Simulation summary

[r2SCAN] MgAl2O4 spinel (Fd-3m), W on Mg's site (remark: this charge state isn't settled): distance between W and its nearest neighbor O in the -1 charge state = 1.93 Å, off-center displacement of W (charge state -1) = 0.44 Å